Calculated properties

a-TaZrOx (Ta:Zr = 64:36) was studied in r²SCAN (remark: a learned potential made the glass), where its static dielectric constant equals 21.8.
Within r²SCAN, a-Si0.458C0.153N0.389:H (28 at.% H, mass density 2.465 g cm⁻³) (remark: a learned potential made the glass) is found to have a static dielectric constant of 7.63.
a-HfZrTaOx (Hf:Zr:Ta = 37:32:31) was studied in r²SCAN (remark: a learned potential made the glass), where its static dielectric constant equals 19.0.
a-SnZnSiOx (Sn:Zn:Si = 51:25:24) was studied in r²SCAN (remark: a learned potential made the glass), where its static dielectric constant equals 11.4.
Within r²SCAN, amorphous La92Hf8 oxynitride with 8% N (remark: a learned potential made the glass) is found to have a static dielectric constant of 28.8.
Within r²SCAN, a-Ge–As–Se (24 at.% Ge, 37 at.% As and 39 at.% Se) (remark: a learned potential made the glass) is found to have a static dielectric constant of 12.7.
amorphous Si66Al34 oxynitride with 60% N was studied in r²SCAN (remark: a learned potential made the glass), where its static dielectric constant equals 8.04.
Within r²SCAN, a-InSnMgOx (In:Sn:Mg = 44:30:26) (remark: a learned potential made the glass) is found to have a static dielectric constant of 14.2.
Within r²SCAN, a-Hf-Zr-O-N (cation ratio Hf:Zr = 80:20, N/(N+O) = 0.41) (remark: a learned potential made the glass) is found to have a static dielectric constant of 25.0.
amorphous zirconium titanium oxide (Zr0.66Ti0.34O2) was studied in r²SCAN (remark: a learned potential made the glass), where its static dielectric constant equals 24.8.
a-AlBLiSiOx (Al:B:Li:Si = 44:25:24:7) was studied in r²SCAN (remark: a learned potential made the glass), where its static dielectric constant equals 6.46.
a-Ge–Sb–Se (44 at.% Ge, 20 at.% Sb and 36 at.% Se) was studied in r²SCAN (remark: a learned potential made the glass), where its static dielectric constant equals 22.2.
a-InSiSnGaOx (In:Si:Sn:Ga = 53:20:14:13) was studied in r²SCAN (remark: a learned potential made the glass), where its static dielectric constant equals 12.4.
Within r²SCAN, a-GaZnOx (Ga:Zn = 57:43) (remark: a learned potential made the glass) is found to have a static dielectric constant of 11.3.
a-HfLaTaSrOx (Hf:La:Ta:Sr = 40:25:23:12) was studied in r²SCAN (remark: a learned potential made the glass), where its static dielectric constant equals 18.7.
a-Ga-In-Zn-O (cation ratio Ga:In:Zn = 36:32:32) was studied in r²SCAN (remark: a learned potential made the glass), where its static dielectric constant equals 12.8.